optB86b-vdW gives orthorhombic Ga1 Pt5 Zn4 [Cmmm] a D_calc of 15.09 g cm⁻³, an energy relative to competing phases of 5 meV atom⁻¹ and a N(EF) of 0.19 per eV per atom.
DFT-r2SCAN predicts that tetragonal Al2 Au1 Rb1 Te4 [I4_1/acd] has a D_calc of 4.93 g cm⁻³, an energy relative to competing phases of 97 meV atom⁻¹ and a cohesive energy of 3.15 eV/atom.
DFT-r2SCAN predicts that hexagonal Ge3 Ni5 [P-62m] has a D_calc of 8.65 g cm⁻³, an energy relative to competing phases of 37 meV atom⁻¹, a cohesive energy of 4.60 eV/atom and a N(EF) of 0.55 per eV per atom.
DFT-r2SCAN gives tetragonal K4 O5 Te1 [I4] a D_calc of 3.38 g cm⁻³, an energy relative to competing phases of -60 meV atom⁻¹ and a cohesive energy of 3.59 eV/atom.
r²SCAN+U gives Na5NiO4 [Pbca] a D_calc of 2.95 g cm⁻³ and an energy relative to competing phases of -11 meV atom⁻¹.
DFT-r2SCAN gives rhombohedral B3 Bi1 C3 Lu1 Pd1 Sc1 [R3] a D_calc of 6.96 g cm⁻³, an energy relative to competing phases of 114 meV atom⁻¹ and a cohesive energy of 6.08 eV/atom.
r²SCAN+rVV10 gives rhombohedral Au1 O2 Sc1 [R-3m] a D_calc of 8.33 g cm⁻³ and a cohesive energy of 5.89 eV/atom.
r²SCAN+U gives orthorhombic Co1 K1 Mn2 O6 [Cmcm] a D_calc of 3.77 g cm⁻³ and an energy relative to competing phases of -52 meV atom⁻¹.
r²SCAN+rVV10 predicts that monoclinic Nb1 Si1 Ta1 Te4 [P2_1/c] has a D_calc of 7.40 g cm⁻³, an energy relative to competing phases of 4 meV atom⁻¹ and a cohesive energy of 4.78 eV/atom.
DFT-r2SCAN predicts that tetragonal In2 N1 Zr4 [I4_1/amd] has a D_calc of 7.38 g cm⁻³, an energy relative to competing phases of 52 meV atom⁻¹, a cohesive energy of 5.45 eV/atom and a N(EF) of 0.42 per eV per atom.
r²SCAN+rVV10 predicts that triclinic K1 Na1 Sb2 Se4 [P-1] has a D_calc of 4.51 g cm⁻³, an energy relative to competing phases of 19 meV atom⁻¹ and a cohesive energy of 3.07 eV/atom.
r²SCAN+rVV10 gives Li2BiSbSe4 [Imma] a D_calc of 5.85 g cm⁻³, an energy relative to competing phases of 7 meV atom⁻¹ and a cohesive energy of 3.18 eV/atom.